Pt4W [I4/m], (110)-plane biaxial strain: +2.4%; DFT (r2SCAN); lattice parameter c: 3.999 angstrom; calculated density: 20.50 g/cm³; average nearest-neighbor distance ⟨d_NN⟩: 2.737 angstrom; shortest Pt nearest-neighbour distance: 2.734 angstrom; first-shell Pt bond distance (max.): 2.947 angstrom; perpendicular strain ε_⊥ along the (110) normal: -2.481 %
InGaAs2 [R-3m], -0.75% biaxial strain in the (11-20) plane; DFT (r2SCAN); lattice parameter c: 18.95 angstrom; calculated density: 6.686 g/cm³; average nearest-neighbor distance ⟨d_NN⟩: 2.693 angstrom; shortest As nearest-neighbour distance: 2.650 angstrom; first-shell As bond distance (max.): 2.833 angstrom; perpendicular strain ε_⊥ along the (11-20) normal: 0.793 %
O12Sc6W [R-3], ε_[1-100] = +1%, uniaxial; hybrid DFT (HSE06); lattice parameter c: 8.720 angstrom; calculated density: 4.942 g/cm³; average nearest-neighbor distance ⟨d_NN⟩: 1.997 angstrom; shortest O nearest-neighbour distance: 1.911 angstrom; first-shell O bond distance (max.): 2.236 angstrom; average lateral strain: -0.311 % [observed: unstrained O12Sc6W (R-3): a = 9.21, c = 8.73 Å]
AsLiMn [P4/nmm], (100)-plane biaxial strain: +0.5%; DFT-PBEsol; lattice parameter c: 6.069 angstrom; calculated density: 4.510 g/cm³; average nearest-neighbor distance ⟨d_NN⟩: 2.516 angstrom; shortest Mn nearest-neighbour distance: 2.471 angstrom; first-shell Mn bond distance (max.): 2.475 angstrom; perpendicular strain ε_⊥ along the (100) normal: -0.285 % [observed: unstrained AsLiMn (LiMnP type, P4/nmm): density 4.02 g/cm³ (measured density); unstrained AsLiMn (P4/nmm): a = 4.263, c = 6.179 Å (neutron powder diffraction)]
Cs2CuAuCl2Br4 [I4/mmm], -2% uniaxial strain along [100]; hybrid DFT (HSE06); lattice parameter c: 11.23 angstrom; calculated density: 4.562 g/cm³; average nearest-neighbor distance ⟨d_NN⟩: 2.641 angstrom; shortest Br nearest-neighbour distance: 2.458 angstrom; first-shell Br bond distance (max.): 2.994 angstrom; average lateral strain: 0.692 %
Ga2O6SnZn [R3], ε_[11-20] = +3%, uniaxial; hybrid DFT (HSE06); lattice parameter c: 13.68 angstrom; calculated density: 6.570 g/cm³; average nearest-neighbor distance ⟨d_NN⟩: 1.953 angstrom; shortest Zn nearest-neighbour distance: 2.023 angstrom; first-shell Zn bond distance (max.): 2.328 angstrom; average lateral strain: -0.890 %
Ba2Se4Tc [I4/mmm], (100)-plane biaxial strain: +2.4%; DFT (r2SCAN); lattice parameter c: 17.18 angstrom; calculated density: 5.644 g/cm³; average nearest-neighbor distance ⟨d_NN⟩: 2.769 angstrom; shortest Tc nearest-neighbour distance: 2.376 angstrom; first-shell Tc bond distance (max.): 2.755 angstrom; perpendicular strain ε_⊥ along the (100) normal: -1.921 %
Au4CaIn2 [I4/mmm], (100)-plane biaxial strain: -1%; DFT (r2SCAN); lattice parameter c: 5.707 angstrom; calculated density: 12.20 g/cm³; average nearest-neighbor distance ⟨d_NN⟩: 2.843 angstrom; shortest Au nearest-neighbour distance: 2.796 angstrom; first-shell Au bond distance (max.): 3.041 angstrom; perpendicular strain ε_⊥ along the (100) normal: 1.048 %
FeIn2S4 [I-4], (110)-plane biaxial strain: -0.5%; DFT (r2SCAN); lattice parameter c: 10.94 angstrom; calculated density: 4.046 g/cm³; average nearest-neighbor distance ⟨d_NN⟩: 2.375 angstrom; shortest Fe nearest-neighbour distance: 2.332 angstrom; first-shell Fe bond distance (max.): 2.335 angstrom; perpendicular strain ε_⊥ along the (110) normal: 0.257 % [observed: unstrained FeIn2S4 (indite, Fd-3m): density 4.67 g/cm³]
Pb4SSe2Te [R3m]; DFT (r2SCAN) (remark: doubtful); lattice parameter c: 43.03 angstrom
MnFe6Ge [P-6m2], +3.6% uniaxial strain along [11-20]; DFT (r2SCAN); lattice parameter c: 4.215 angstrom; calculated density: 7.898 g/cm³; average nearest-neighbor distance ⟨d_NN⟩: 2.484 angstrom; shortest Mn nearest-neighbour distance: 2.506 angstrom; first-shell Mn bond distance (max.): 2.904 angstrom; average lateral strain: -3.857 %
AlAuF6 [R-3]; DFT (r2SCAN) (remark: doubtful); lattice parameter c: 13.68 angstrom; average distance from the Au site to its 6 nearest neighbors: 2.123 angstrom
CsF6In2K [R3], (10-10)-plane biaxial strain: +0.8%; DFT (r2SCAN); lattice parameter c: 15.66 angstrom; calculated density: 4.324 g/cm³; average nearest-neighbor distance ⟨d_NN⟩: 2.291 angstrom; shortest F nearest-neighbour distance: 2.089 angstrom; first-shell F bond distance (max.): 2.105 angstrom; perpendicular strain ε_⊥ along the (10-10) normal: -0.946 %
Zr4ZnC2Bi [P-6m2], -2% biaxial strain in the (10-10) plane; DFT (r2SCAN); lattice parameter c: 14.10 angstrom; calculated density: 7.877 g/cm³; average nearest-neighbor distance ⟨d_NN⟩: 2.471 angstrom; shortest Bi nearest-neighbour distance: 3.092 angstrom; first-shell Bi bond distance (max.): 3.415 angstrom; perpendicular strain ε_⊥ along the (10-10) normal: 1.536 %
C4SiTaTi2 [P3m1], (10-10)-plane biaxial strain: -4.5%; DFT (r2SCAN); lattice parameter c: 10.39 angstrom; calculated density: 6.067 g/cm³; average nearest-neighbor distance ⟨d_NN⟩: 1.941 angstrom; shortest C nearest-neighbour distance: 1.842 angstrom; first-shell C bond distance (max.): 2.086 angstrom; perpendicular strain ε_⊥ along the (10-10) normal: 4.234 %
Co3Ge3NiSi [R3], (10-10)-plane biaxial strain: -2.4%; DFT (r2SCAN); lattice parameter c: 7.669 angstrom; calculated density: 8.741 g/cm³; average nearest-neighbor distance ⟨d_NN⟩: 2.324 angstrom; shortest Ge nearest-neighbour distance: 2.336 angstrom; first-shell Ge bond distance (max.): 2.900 angstrom; perpendicular strain ε_⊥ along the (10-10) normal: 2.102 %